Task: estimate the GFN1-xTB (tight binding) result for tetragonal Si3Ge2Sn (I-4m2, no. 119) (under uniaxial strain of -1.2% in the [001] direction) (remark: without LO-TO splitting).
Answer: maximum zone-center phonon frequency (no LO-TO splitting) 421 cm⁻¹

Q: What does DFT (PBEsol) give for monoclinic Ga2BNP2 (Cm, no. 8) (remark: doubtful: the gap is so narrow that the bands may be inverted)?
A: The electron band mass is 0.34 m0.